First-principles data

PBEsol gives the band of the C-C stretch of CH bonded to two C and Hf (mixed with the rock of CH3 bonded to N; the lower in wavenumber of 2 such; one mode per cell) at the reacting site before the step O-Hf(C5H5)(NMe2)2* → O-HfH(C5H5)(NMe2)* + MeN=CH2 (earlier: HfCp(NMe2)3 binds at O-H and loses NMe2 as HNMe2) on OH-terminated α-cristobalite SiO₂(101) with 4.9 single Si-OH groups per nm² (cell area 1.6 nm²) (remark: not checked against measurements; rough, from few k-points) an infrared intensity (per cell, summed over both in-plane directions) of 0.2 km/mol.